Simulation summary

An N atom (in C5H13InNO; bonded to 3 C) of the adsorbed product of the step O-InMe(dmp)* + H2O → O-In(OH)(dmp)* + CH4 (earlier: InMe2(dmp) binds at O-H and loses Me as CH4; dmp = 3-dimethylaminopropyl) on hydroxylated wurtzite ZnO(0001), with 5.6 bridging OH per nm² (coverage 0.92 per nm²) was studied in r2SCAN ΔSCF on r2SCAN+rVV10 geometries (remark: its lab check passed, but had no case like this; the slab has an unscreened polarization field; the slab's own field lowers the top's lines by roughly 0.2 eV against the substrate's; the product may have lower forms), where its N 1s core ionization energy (relative to the vacuum level of the surface with no adsorbate, calibrated using one experimental peak) equals 403.15 eV. the splitting of surface-bound WO2Cl2 into adsorbed WO2Cl and one chlorine adatom on the silicon-terminated (112) face of tetragonal WSi2 precovered with 7.2 hydrogen atoms per square nanometer (periodic surface cell of 1.24 square nanometres) was studied in optB88-vdW//rev-vdW-DF2 (remark: the same calculation in rev-vdW-DF2 missed its lab check on clean surfaces' barriers; the layer rearranges into a higher form than its reference, and a lower one may exist; the saddle has no imaginary mode on a rigid slab), where its ETS − EIS, with the adsorbed reactant as initial state equals 0.70 eV. Within r2SCAN, As_Te-P_Te in zinc-blende cadmium telluride (charge +1, Cs symmetry, local vibrational mode: the 3rd highest of 4) is found to have a fractional contribution of the defect's phosphorus atom to the kinetic energy of the mode of 0.79, a kinetic energy distribution (KED) fraction for one cadmium atom 2.56 Å from the defect's phosphorus of 0.10, a fractional contribution to the kinetic energy of the mode from one arsenic atom located 2.31 Å from the defect phosphorus of 0.07 and an angle between ⟨100⟩ and the displacement of the defect P atom of 12 deg. Within ωB97M-V/SMD//B3LYP-D4, the aqueous cleavage of the Si-O bond of Si(OH)3-OSi(OH)3 (a cluster model of SiO2) by H3PO4 with H3O⁺ (3 further explicit waters, etchant at 1 mol/L, its parts already together, associative path) (remark: this method missed its lab check) is found to have a reactant-complex free energy at 25 °C, referenced to the free reactants of 17.9 kJ/mol, a G_rel of the Si–O bond-forming, H-transfer transition state TS1 (25 °C, zero at separated reactants) of 69.4 kJ/mol, a G_rel of the intermediate (adduct, 25 °C, separated reactants as reference) of 38.4 kJ/mol, a ΔG‡ of TS2 (Si–O scission with 2 H transfers, 25 °C) measured from the separated reactants of 73.3 kJ/mol and a G_rel of the product complex (25 °C, reference: infinitely separated reactants) of 36.5 kJ/mol. Within HSE06-D3(BJ)//r2SCAN+rVV10, the reaction GaBr* + F* + SiBr4(g) → GaBr2* + SiFBr3(g) at the added Ga atom (originally bonded to 6 F) on GaF3(01-12) with one added GaF3 unit (2.01 nm² cell) (remark: not checked against measurements; a state may be metastable) is found to have a reaction energy of ligand uptake of -0.85 eV. Within ωB97M-V/SMD//B3LYP-D4 with no outer waters, aqueous [Sn(NO3)(OH)(H2O)] (roughly pyramidal, with the ion at the apex, singlet, ligand bound by 2 O; ligand, in any protonation state: nitrate) is found to have a lowest tin–ligand O Wiberg bond order of 0.12, a highest Wiberg bond order from Sn to the ligand's O of 0.30, a WBI(Sn–OH) of 0.68 and a Sn–OH2 Wiberg bond index of 0.31. a cluster of 2 Sn atoms on a MoSe2 monolayer (most stable of the structures adsorbed flat) was studied in r2SCAN+rVV10, where its d_min(Sn-Sn) in the cluster equals 2.81 angstrom, its min. distance to a surface selenium atom equals 2.69 angstrom, its Bader charge transfer from the cluster to the support (positive when the cluster loses electrons) equals 0.33 e, its cluster net spin magnetic moment from Hirshfeld analysis equals 0.0 Bohr magnetons and its cluster adhesion energy referenced to the unrelaxed gas-phase cluster in its supported shape (positive means bound) equals 1.27 eV. Within r2SCAN ΔSCF on r2SCAN+rVV10 geometries, a surface O atom (bonded to Ti, and to Ti of the adsorbate; 0.1 Å above the adsorbate-free surface's top heavy atom) beside the adsorbed product of the step O-TiF3* + H2O → O-TiF2(OH)* + HF (earlier: TiF4 binds at O-H and loses F as HF) on hydroxylated anatase TiO2(001) surface (4.7 terminal OH/nm²) (θ = 0.78 nm⁻²) (remark: its lab check passed, but had no case like this; the real surface's full reconstruction is left out; the product may have lower forms) is found to have an O 1s core ionization energy (relative to the vacuum level of the surface with no adsorbate, calibrated using one experimental peak) of 535.82 eV, an O 1s CLS relative to the substrate component of 0.17 eV, a ΔBE_initial(O 1s) vs. substrate peak of -0.21 eV and a final-state contribution to the O 1s core-level shift relative to the substrate peak of 0.38 eV. Within r2SCAN+rVV10, perovskite BaZrO3 with 1 substitutional Sc_Zr and 1 interstitial H in 8 formula units (lowest-energy configuration found, zero stress, space group Pm) (remark: not checked against measurements) is found to have a maximum O displacement from the ideal position of 0.34 angstrom, an average bond length at the H sites of 0.979 angstrom, a min. H bond length of 0.979 angstrom and an effective coordination number of H of 1. Within HSE06 band edges on the r2SCAN+rVV10 line-up, a parallel-plate capacitor of wurtzite-type ZnO(0001) with both W(110) plates grounded (8-cation-layer film, bcc W coherently strained to the film, monodomain) (remark: this method missed its lab check; an interface reacted; sensitive to the k-mesh; a band edge is near the Fermi level in r2SCAN+rVV10, so carriers may spill into the film) is found to have an electron Schottky barrier height with polarization pointing away from the interface of -0.37 eV, a Schottky barrier for electrons ΦBn (P toward the contact) of -0.19 eV, a depth of the valence-band maximum below the electrode Fermi level (P away from the interface) of 2.92 eV and a hole injection barrier at the electrode to which the polarization points of 2.73 eV. Within collision-limit rate theory on ωB97M-V//ωB97X-D3(BJ), the protonolysis reaction Ta(OH)3F2(g) + H2O(g) → Ta(OH)4F(g) + HF(g) (remark: this method missed its lab check on rates; no saddle was found, and the real rate may be far lower) is found to have a log10 per-collision reaction probability (upper bound, 100 °C, high-pressure limit) of -6.2, a log10 per-collision reaction probability (upper bound, 200 °C, high-pressure limit) of -5.0, a log10 per-collision reaction probability (upper bound, 300 °C, high-pressure limit) of -4.3 and a log10 per-collision reaction probability (upper bound, 400 °C, high-pressure limit) of -3.7. RuSi (ruthenium monosilicide) (Pm-3m, #221) (constant hydrostatic P = 4 GPa, tension ∥ [111], other σij relaxed, σ and ε referenced to the state under P alone) was studied in r2SCAN, where its H(ε = 1%) − H(ε = 0) in tension equals 0.8 meV/atom, its H(ε = 2.5%) − H(ε = 0) in tension equals 5.3 meV/atom, its H(ε = 5%) − H(ε = 0) in tension equals 20.8 meV/atom and its H(ε = 7.5%) − H(ε = 0) in tension equals 44.7 meV/atom.